According to ωB97M-V//r²SCAN+rVV10, the reaction Zn(py)2* + 2 F* → Zn vacancy + ZnF2(py)2(g) (py = pyridine) at a top Zn atom (originally bonded to 4 F and 1 O) on fluorinated wurtzite ZnO(10-10), with 11.9 F per nm² (1.34 nm² cell) (remark: not checked against measurements; the surface is metastable, as it has a lower form) has an etch product desorption energy of 3.47 eV. At the RPBE//r²SCAN+rVV10 level, the reaction ZrH4* → Zr vacancy + ZrH4(g) at a top Zr atom (originally bonded to already come out onto the surface, 6.4 Å from its site, and has 6 F) on fluorinated m-ZrO2(-111) with 18.0 F/nm² (rebuilt surface structure, A_cell = 1.33 nm²) (remark: not checked against measurements; includes a rearrangement of the surface; the surface has many rebuilt forms, and lower ones may exist; the surface is metastable, as it has a lower form) shows an etch product desorption energy of 1.79 eV. According to RPBE//r²SCAN+rVV10, the reaction In(acac)2* + F* → In vacancy + InF(acac)2(g) at a top In atom (originally bonded to 3 O and 3 F) on bixbyite-structure In2O3(111) fluorinated to 3.4 F per nm² (1.78 nm² supercell) (remark: not checked against measurements; a state may be metastable) has an etch product desorption energy of 0.87 eV. At the r²SCAN+rVV10 level, the reaction AlH3* → Al vacancy + AlH3(g) at a top Al atom (originally bonded to 2 O and 2 F) on amorphous Al2O3 (7.2 F nm⁻²) (1.11 nm² supercell) (remark: not checked against measurements; a state may be metastable; one patch of a glass that a learned potential made; the surface is metastable, as it has a lower form) shows an etch product desorption energy of 2.02 eV. According to r²SCAN+rVV10, the reaction Zr(acac)2* + 2 F* → Zr vacancy + ZrF2(acac)2(g) at a top Zr atom (originally bonded to 6 F) on β-ZrF4(100) (1.54 nm² cell) (remark: not checked against measurements; crowded by its periodic images) has an etch product desorption energy of 4.51 eV. According to HSE06-D3(BJ)//r²SCAN+rVV10, the reaction HfCl3* + F* → Hf vacancy + HfFCl3(g) at a top Hf atom (originally bonded to 5 F and 1 O) on amorphous HfO2 (6.7 F nm⁻²) (1.19 nm² supercell) (remark: not checked against measurements; a state may be metastable; one patch of a glass that a learned potential made; the surface is metastable, as it has a lower form) has an etch product desorption energy of 4.05 eV. At the RPBE//r²SCAN+rVV10 level, the reaction HfBr* + 3 F* → Hf vacancy + HfF3Br(g) at a top Hf atom (originally bonded to 6 F) on glassy HfF4 (1.39 nm² supercell) (remark: not checked against measurements; one site of one small amorphous model) shows an etch product desorption energy of 0.55 eV. According to RPBE//r²SCAN+rVV10, the reaction Al(Me2amd)* + 2 F* → Al vacancy + AlF2(Me2amd)(g) (Me2amd = N,N'-dimethylacetamidinate) at a top Al atom (originally bonded to 5 F) on alpha-AlF3(11-20) (1.39 nm² supercell) (remark: not checked against measurements) has an etch product desorption energy of 1.89 eV.